Compound	Symmetry	Functional	Remark	Result
AgCa₉	Cmcm, #63	PBE	-	average volume per atom 39.1 Å3/atom
BiPdSb	P2₁3, #198	r2SCAN	the crystal is unstable	reaction exothermicity with solid sulfur 0.76 eV atom⁻¹